When the (110) surface of Mn2CoZn (F-43m) (4.0 Å film) is calculated with AM05, the net moment is 2.17 μB per atom.

When the (110) surface of RuCo2GeSi2 (P4mm) (4.1 Å film) is calculated with PBEsol, the net moment is 0.00 μB per atom.

When a (001)-cut slab of CuBa2P2O8 (ca. 13 Å thick, outermost oxygen exchanged for selenium) is calculated with HSE06, the net moment is 0.08 μB per atom.

We ran PBEsol on VBa2S4 (I4/mmm) and found that its net moment is 0.11 μB per atom.

When a (100)-oriented MoVN surface (P4/nmm) (t_film = 7.2 Å) is calculated with r2SCAN (remark: doubtful), the net moment is 0.19 μB per atom.

We ran r2SCAN+rVV10 on a (010)-oriented Co2P2O7 surface (P21/c) (t_film = 4.8 Å) (remark: not the ground state) and found that its net moment is 0.55 μB per atom.

We ran r2SCAN+D3(BJ) on a sheet of Ta2CrS5Se (Cm) (2 layers) and found that its net moment is 0.22 μB per atom.

We ran vdW-DF-cx on a (100)-oriented NiTiBaAs2 surface (I-4m2) (t_film = 12.0 Å) and found that its net moment is 0.10 μB per atom.

We ran HSE12s on ScTbGe (I4/mmm) and found that its net moment is 2.30 μB per atom.

We ran r2SCAN+rVV10 on Sn4Pt4Mn3Li (P-43m) and found that its net moment is 1.00 μB per atom.

We ran r2SCAN on a (101)-oriented Ga3Ti5 surface (I4/mcm) (t_film = 6.6 Å) and found that its net moment is 0.52 μB per atom.

We ran r2SCAN+rVV10 on FeCrNa6Si2C2O14 (Pm) (remark: not the ground state) and found that its net moment is 0.31 μB per atom.

We ran r2SCAN on Pt2Co2Pd4Fe (C2/m) and found that its net moment is 1.06 μB per atom.

We ran rev-vdW-DF2 on an isolated sheet of CrCoS2Br2 (P21/m) (layer count 2) and found that its net moment is 0.50 μB per atom.

We ran PBEsol+SOC on CmO2 (Fm-3m) and found that its net moment is 1.87 μB per atom.

When a (110)-oriented GaCuHfSc surface (F-43m) (t_film = 6.9 Å) is calculated with HSE06, the net moment is 0.24 μB per atom.

We ran WC on a (110)-oriented VTiO4 surface (C2221) (t_film = 4.6 Å) and found that its net moment is 0.17 μB per atom.

When NaCl-type USb is calculated with TM, the net moment is 1.31 μB per atom.

When PtSmSi (I41md) is calculated with HISS, the net moment is 1.76 μB per atom.

We ran r2SCAN on a (110)-oriented Co2NbMg surface (P4/mmm) (t_film = 4.3 Å) and found that its net moment is 0.29 μB per atom.

We ran r2SCAN on a (001)-cut slab of CeSbTe (ca. 9 Å thick, outermost tellurium exchanged for selenium) and found that its net moment is 0.32 μB per atom.

We ran HSE06 on ZnCoIr2 (R3m) and found that its net moment is 0.54 μB per atom.

We ran PBEsol on PdCo3Fe4 (I4/mmm) and found that its net moment is 2.02 μB per atom.

We ran PBEsol on a (110)-oriented Cr2FeSe4 surface (C2/m) (t_film = 17.0 Å) and found that its net moment is 0.97 μB per atom.

We ran GAM on NiPt8 (I4/mmm) and found that its net moment is 0.38 μB per atom.

We ran HSE06 on Ga2AuAg3Ti2 (P4mm) and found that its net moment is 0.32 μB per atom.

We ran HSE06 on CoFeSb4 (P2/m) and found that its net moment is 0.25 μB per atom.

When the (100) surface of VNbO4 (P-421m) (7.0 Å film) is calculated with vdW-DF, the net moment is 0.22 μB per atom.

When the (11-20) surface of CoNiCu2 (R-3m) (7.4 Å film) is calculated with optB88-vdW, the net moment is 0.49 μB per atom.

We ran r2SCAN on a (10-11)-oriented GaFe6 surface (R-3m) (t_film = 10.2 Å) and found that its net moment is 2.33 μB per atom.

We ran r2SCAN+rVV10 on MgSc2MnO6 (R-3) and found that its net moment is 0.30 μB per atom.

When In3ZnCo4Ir4Hf4 (P-43m) is calculated with PBEsol, the net moment is 0.20 μB per atom.